Simulation summary

bare diamond(001) (2×1) surface, neutral Al atom on C's site, 1.01 nm² supercell; r2SCAN+rVV10 (remark: its electronic state is in doubt); average Al–host bond length, ninth atomic layer 2.10 angstrom